alpha-quartz silica, Re_Si center, spin magnetic moments of 4 and 3 μB in charge states -1 and -2, respectively, metastable in charge state -2 by HISS (remark: the spin is unsure; this method missed its lab check) -> transition level above valence band (-1/-2) 8.29 eV, transition level below conduction band (-1/-2) 0.68 eV
4H-silicon carbide, F_C-v_C associate, 4H polytype, charge +2, spin 1/2, on the quasi-cubic site of C and the quasi-cubic site of C, about C1 symmetry, nucleus: F with 2 Si at 1.88 to 1.90 Å, part of the defect, 3.73 Å from the atom with the most spin by HSE06 (remark: rough, as it's sensitive to the k-mesh; in a test radical the isotropic part was over 25% off the all-electron value) -> isotropic ¹⁹F hyperfine coupling a -35.2 MHz, axial ¹⁹F hyperfine coupling b (A∥ = a + 2b) 1.43 MHz
adsorbate-free Rh (111) facet, C atom (bonded to H, 2 C and Mg, and to Rh of the surface) of intact adsorbed MgCp2, adsorption density 1.01 nm⁻² by RPBE ΔSCF on r2SCAN+rVV10 geometries (remark: its lab check passed, but had no case like this; partly dissociated, with a bond stretched by over 18%; at best metastable, as a reacted form is lower) -> core-level C 1s binding energy (from the Fermi level, calibrated to one measured line) 284.05 eV
zb-GaN:Mg,Zr with Mg on 8.33% and Zr on 8.33% of cation sites, 0 GPa, Ga40Mg4Zr4N48 quasirandom supercell, single configuration by r2SCAN+rVV10 -> effective coordination number of Ga 4.0, mean bond length of Ga 1.951 Å, effective coordination number of Zr 4.0, mean bond length of Zr 2.055 Å, effective coordination number of Mg 4.0, mean bond length of Mg 2.051 Å
the gas-phase reaction Ru(PhEt)(cod) → Ru(cod) + PhEt, PhEt: ethylbenzene, cod: 1,5-cyclooctadiene by a collision-limit estimate on r2SCAN-D4//PBE0-D3(BJ) (remark: not checked against measurements) -> log10 of an upper bound on the high-pressure rate constant in s⁻¹ (200 °C) -7.0, log10 of an upper bound on the high-pressure rate constant in s⁻¹ (300 °C) -2.2, log10 of an upper bound on the high-pressure rate constant in s⁻¹ (400 °C) 1.1
bare (0001) face of ruthenium, tricarbonyl(trimethylenemethane)ruthenium adsorbed on a full inhibitor layer of 1,3-dimethylimidazol-2-ylidene (bound by IMe → C5H7N2* + ½ H2; 3.8 per nm²), lateral cell area: 1.57 nm² by transition-state theory on optB88-vdW//r2SCAN+rVV10 (remark: not checked against measurements; with estimated vibrations) -> log10 of the rate constant of molecular desorption in s⁻¹ (150 °C) 11.2, log10 of the rate constant of molecular desorption in s⁻¹ (250 °C) 12.5
CCHCHCHCCHC* dissociation into CCHCHCHC* and CHC* on Ni(111) by harmonic transition-state theory on optB88-vdW//rev-vdW-DF2 (remark: the same calculation in rev-vdW-DF2 missed its lab check on barriers) -> log10 of the forward rate constant in s⁻¹ (200 °C) 5.1, log10 of the forward rate constant in s⁻¹ (300 °C) 6.7, log10 of the forward rate constant in s⁻¹ (400 °C) 7.7, log10 of the backward rate constant in s⁻¹ (300 °C, per site at unit coverages) 2.7
amorphous Ga-Zn-O with Ga:Zn = 5:1, O atom (bonded to 1 Ga and 2 Zn; 3.33 Å from the defect) at interstitial H (charge +1; as a hydroxyl; nearest metals Ga at 2.5 Å, Zn at 2.6 Å, Ga at 2.8 Å, Ga at 3.4 Å and Zn at 3.5 Å) by r2SCAN (remark: not checked against measurements; a learned potential made the glass; includes a lasting rearrangement of the glass; without the cell's charged background, about 0.2 eV higher per unit of positive charge; with the core hole its sign may differ) -> initial-state O 1s binding-energy shift (relative to its element's mean in the defect-free film) -0.81 eV, initial-state O 1s binding-energy shift (relative to the same atom without the defect) -0.21 eV
wurtzite gallium nitride (space group P63mc, hexagonal), Al_i center by G₀W₀@r2SCAN + r2SCAN relaxation energies (remark: a lower state may be missing; an unsure finite-size correction; the host's gap may be too narrow; not converged with the cell's size; not checked against measurements) -> transition level above valence band (+3/+1) 2.49 eV
low-density amorphous structure of InGaZnO4 at 5.24 grams per cubic centimetre, Zn atom (with a share of the trapped electrons; neighbours O at 2.00, 2.07 and 2.14 Å; nearest metal Ga at 2.55 Å; 1.75 Å from the defect) at an O vacancy (charge 0; the missing O was bonded to 1 Ga and 2 Zn; nearest metals Ga at 1.6 Å, Zn at 1.7 Å, Zn at 2.1 Å, Zn at 2.9 Å and Ga at 3.0 Å) by HSE06 ΔSCF on r2SCAN geometries (remark: not checked against measurements; a learned potential made the glass; includes a lasting rearrangement of the glass) -> core-level Zn 2p binding-energy shift (relative to its element's mean in the defect-free film) -0.08 eV
adlayer of cod on Al-terminated θ-CuAl2(001), 1.46 nm² cell, cod: 1,5-cyclooctadiene by rev-vdW-DF2 -> work function (0.7 per nm²) 4.06 eV, mean Bader charge per adsorbate (0.7 per nm²) -1.34 e, work function (2.7 per nm²) 4.12 eV
an O vacancy with added N near the interface of amorphous Al2O3 on amorphous InGa3Zn2O8, 1.1 Å into the amorphous InGa3Zn2O8 from interface 1 by HSE06 (remark: one site in one model; a lower structure may be missing; includes a wider rearrangement of the stack; an unsure charge correction; its depth differs with its charge; not checked against measurements) -> binding energy (positive if bound) relative to a free N atom (Fermi level at the VBM of amorphous InGa3Zn2O8) 6.13 eV, binding energy (positive if bound) relative to a free N atom (Fermi level at mid-gap of amorphous InGa3Zn2O8) 3.27 eV
diamond cubic silicon (space group Fd-3m, cubic), N_Si-O_i associate, ground-state configuration in each charge state by r2SCAN -> relaxation volume (charge +1, Fermi level at the valence band top) -14.8 Å³, relaxation volume (charge +1, Fermi level at the conduction band bottom) -17.6 Å³, slope of the formation energy with tensile biaxial strain in the (001) plane (charge +1, Fermi level at the valence band top, minimum over orientations) 104 meV/%, slope of the formation energy with tensile biaxial strain in the (001) plane (charge +1, Fermi level at the valence band top, maximum over orientations) 118 meV/%, slope of the formation energy with tensile strain under uniaxial stress along [110] (charge +1, Fermi level at the valence band top, minimum over orientations) 8 meV/%, slope of the formation energy with tensile strain under uniaxial stress along [110] (charge +1, Fermi level at the valence band top, maximum over orientations) 103 meV/%
unsupported 2-cation-layer HfO2 (100) slab cleaved from the monoclinic P21/c phase, no adsorbates by HSE06 on r2SCAN+rVV10 geometries (remark: this method missed its lab check; the k-mesh can miss a band edge) -> ionisation energy (from the bulk band edge, mean of both faces) 8.45 eV
Si–O bond cleavage in Si(OH)3-OSiH3 (a cluster model of SiO2) by NH2O⁻ in aqueous solution, 3 extra explicit H2O, [etchant] = 1 M, associative pathway by ωB97M-V/C-PCM//B3LYP-D4 (remark: this method missed its lab check) -> Gibbs energy of the reactant complex relative to the separated reactants (25 °C) -40.7 kJ/mol, Gibbs energy of the first transition state relative to the separated reactants (Si-O forms, 25 °C) 3.8 kJ/mol, Gibbs energy of the intermediate relative to the separated reactants (adduct, 25 °C) -10.0 kJ/mol, Gibbs energy of the second transition state relative to the separated reactants (Si-O breaks, 25 °C) 18.3 kJ/mol, Gibbs energy of the product complex relative to the separated reactants (25 °C) -21.6 kJ/mol
dissociative electron attachment to gas-phase GaH2F yielding H⁻ and GaHF by CCSD(T)//ωB97X-D3(BJ) (remark: not checked against measurements) -> thermochemical threshold energy at 0 K 2.65 eV